Computed values

compound & symmetry & method & elastic stiffness coefficient c11 [GPa] & elastic stiffness coefficient c12 [GPa] & elastic stiffness coefficient c13 [GPa] & elastic stiffness coefficient c33 [GPa] & elastic stiffness coefficient c44 [GPa] \\
\hline
RbWAs2F & P4/mmm & PET-MAD-S 1.6 (machine-learned potential) & 236.3 & 11.10 & 50.34 & 111.5 & 48.57 \\